Simulation summary

tetragonal Cu4ZrTe4 [I-42m] by BEEF-vdW => theoretical lowest direct bandgap 1.513 eV